First-principles data

Ti3Zn2Ga [Cmmm]; r2SCAN meta-GGA; bulk modulus K: 118 GPa
ε-InSe [P-6m2]; r2SCAN+rVV10; net spin moment: 0.00 μB per atom
tetragonal holmium cadmium germanide (Ho<sub>2</sub>CdGe<sub>2</sub>) [P4/mbm, #127], (100) slab; r2SCAN meta-GGA; work function φ: 4.08 eV
orthorhombic GaZn<sub>2</sub>AsN<sub>4</sub> [Pmn2<sub>1</sub>, #31], (010) slab; r2SCAN meta-GGA; surface energy γ: 1.22 J/m2